First-principles data

| Formula | Space group | Method | Result |
|---|---|---|---|
| Sr4GeSe5 | No. 79 | r²SCAN+rVV10 | gap slope with pressure -62.9 meV/GPa; calculated gap slope with log volume 2.81 eV; calculated least direct gap slope with log volume 2.30 eV; hydrostatic bulk modulus 44.7 GPa |
| NiPt15Zn4 | No. 123 | r²SCAN | states at the Fermi level 0.88 per eV per atom |
| Sc6In2O | No. 225 | r²SCAN | net magnetic moment 0.42 μB/atom |
| LiTl2MnBr5 | No. 36 | r²SCAN+U+rVV10 | electron density of states mass 1.4 m_e; effective density of conduction states at 300 K 4.2e+19 per cm³; distance to the next conduction band of its spin 0.45 eV; hole mass 1.1 m_e; hole density of states mass 1.2 m_e; effective density of valence states at 300 K 3.3e+19 per cm³ |
| Y5Ru4In | No. 123 | r²SCAN | electrons per atom (filled shells, Y 4d) 2.0; band centre from the Fermi level (filled shells, Y 4d) -1.81 eV; electrons per atom (filled shells, Ru 4d) 7.5; band centre from the Fermi level (filled shells, Ru 4d) -1.49 eV; electrons per atom (filled shells, In 5s) 1.2; band centre from the Fermi level (filled shells, In 5s) -5.56 eV |
| CaMgAg2Al2 | No. 164 | r²SCAN | elastic constant (C11) 137 GPa; elastic constant (C12) 49.1 GPa; elastic constant (C13) 28.3 GPa; elastic constant (C33) 70.7 GPa; elastic constant (C44) 24.8 GPa; elastic constant (C14) 2.7 GPa |
| ZrSnTe | No. 139 | r²SCAN | field gradient Vzz (Zr) -3.43 ×10²¹ V/m²; field gradient's asymmetry (Zr) 0.00; quadrupole coupling size (Zr) 14.6 MHz; highest NQR line (Zr) 4.38 MHz; field gradient Vzz (Sn) -18.2 ×10²¹ V/m²; field gradient's asymmetry (Sn) 0.41 |
| Sr3Au3Zn8 | No. 71 | r²SCAN | resistivity times mean free path along worst axis 20.0 ×10⁻¹⁶ Ω m² |
| AgTeO4 | No. 15 | r²SCAN | electron mass (along a) 0.84 m_e; electron mass (along b) 3.0 m_e; electron mass (normal to the ab plane) 3.3 m_e |
| RaBi2F12 | No. 1 | HSE | calculated band gap 4.68 eV |
| Cs3RbMn2Cl9 | P-3m1 | r²SCAN+U+rVV10 | resistivity times mean free path along worst axis 527 ×10⁻¹⁶ Ω m²; spin polarisation of current 100 % |
| Y4Te3Se4 | No. 12 | r²SCAN+rVV10 | hole mass (along b) 0.49 m_e; hole mass (at 14° from [101]) 0.84 m_e; hole mass (at 14° from [10−1]) 1.1 m_e |
| AgInSn | P1 | r²SCAN | mean Bader basin volume (Ag) 21.1 Å³; mean Bader basin volume (In) 24.3 Å³; mean Bader basin volume (Sn) 26.9 Å³ |
| SrPd2Au | R-3m | r²SCAN | interband ε2 (0.5 eV) 36; interband ε2 (0.75 eV) 25; interband ε2 (1 eV) 23; interband ε2 (1.25 eV) 32; interband ε2 (1.5 eV) 29; interband ε2 (2 eV) 21 |
| Na3RuH7 | P42/mnm | r²SCAN | hole mass (in the ab plane) 26 m_e; hole mass (along c) 48 m_e |
| La4S2Br3 | No. 164 | r²SCAN+rVV10 | mean Bader charge (La) 1.47 e; mean Bader charge (S) -1.71 e; mean Bader charge (Br) -0.82 e |